First-principles data

YAg2 (space group I4/mmm, #139) / PET-OMAD-S (machine-learned potential) / modulus of rigidity (Hill average) 33.95 GPa / Young's modulus (Voigt–Reuss–Hill average) 89.69 GPa / C11 103.0 GPa / C12 76.26 GPa / C13 61.99 GPa / C33 148.6 GPa
In2AlSb2As (space group I-4m2, #119) / DFT-PBEsol / modulus of rigidity (Hill average) 24.76 GPa / Young's modulus (Voigt–Reuss–Hill average) 63.73 GPa / C11 87.67 GPa / C12 23.74 GPa / C13 38.48 GPa / C33 71.92 GPa
ordered HgTe0.75Se0.25 (space group P-43m, #215) / DFT-PBE / modulus of rigidity (Hill average) 12.30 GPa / Young's modulus (Voigt–Reuss–Hill average) 33.14 GPa / highest phonon frequency at q = 0 for the cell used in the calculation 135.9 cm^-1 / E_mix (ref. HgTe and HgSe, both F-43m) 8.117 meV/atom / Poisson's ratio (Hill) 0.347 / polycrystalline longitudinal sound velocity 2.662 km/s
cubic cobalt diselenide (space group Pa-3, #205) / PET-OMAD-S (machine-learned potential) / modulus of rigidity (Hill average) 73.04 GPa / Young's modulus (Voigt–Reuss–Hill average) 182.9 GPa / C11 235.2 GPa / C12 67.07 GPa / C44 66.48 GPa / Poisson's ratio (Hill) 0.252
IrCu2 (space group I4/mmm, #139) / PET-OMat-S (machine-learned potential) / modulus of rigidity (Hill average) 67.71 GPa / Young's modulus (Voigt–Reuss–Hill average) 182.2 GPa / C11 287.9 GPa / C12 151.2 GPa / C13 174.9 GPa / C33 210.0 GPa
CuAu-ordered Ga0.5Al0.5As / PET-OMat-S (machine-learned potential) / modulus of rigidity (Hill average) 39.61 GPa / Young's modulus (Voigt–Reuss–Hill average) 98.26 GPa / Poisson's ratio (Hill) 0.240 / Vickers hardness (empirical model) 5.982 GPa / polycrystalline longitudinal sound velocity 5.176 km/s / polycrystalline shear wave velocity 3.027 km/s
iridium, at 12 GPa / PET-OMAD-S (machine-learned potential) / modulus of rigidity (Hill average) 285.6 GPa / Young's modulus (Voigt–Reuss–Hill average) 697.9 GPa / C11 734.9 GPa / C12 259.7 GPa / C44 322.9 GPa / Poisson's ratio (Hill) 0.222 [expt.: Ir (Fm-3m) at ambient pressure: shear modulus 209 GPa (polycrystal, 298 K), Young's modulus 517 GPa (polycrystal, annealed), C11 599.47 GPa (single crystal, 298 K), C12 242 GPa (single crystal, 300 K); Ir (fcc, Fm-3m) at ambient pressure: C44 256 GPa (298 K), Poisson's ratio 0.26 (293 K)]
WNbCSi (space group Pmm2, #25) / PET-OMat-S (machine-learned potential) / modulus of rigidity (Hill average) 93.55 GPa / Young's modulus (Voigt–Reuss–Hill average) 246.1 GPa / Poisson's ratio (Hill) 0.315 / polycrystalline longitudinal sound velocity 6.029 km/s / polycrystalline shear wave velocity 3.133 km/s / Debye temperature (elastic) 435.2 K